Calculations on Al2GaInP4 (space group P-4m2) (1 + 1 superlattice) with r2SCAN yield a hole effective mass mh* harmonically averaged over directions of 0.287 m₀. With PET-OMat-S (machine-learned potential), we obtain for Al2GeSiY (space group P-3m1) (2 + 2 superlattice) a c44 of 52.94 GPa, a Voigt-Reuss-Hill Poisson ratio ν_VRH of 0.262, a longitudinal wave speed cL in a polycrystal of 5.648 km/s, a S-wave velocity of the polycrystalline material of 3.208 km/s and a Debye temperature from elastic wave velocities of 387.4 K. Calculations on Al2BiSbTi4 (space group Pmm2) (2 + 2 superlattice) with PBE yield a density ρ of 6.492 g/cm^3, an average nearest-neighbor distance ⟨dNN⟩ of 2.854 angstrom, a cell parameter a of 3.940 angstrom, a b of 16.67 angstrom, a lattice parameter c of 4.488 angstrom and an average distance from Bi to its 12 nearest neighbors of 2.997 angstrom. Calculations on AuCsTe (space group Pmma) with LDA (remark: doubtful: it includes the strain energy of another functional's geometry) yield a heat of formation of -0.67 eV atom⁻¹.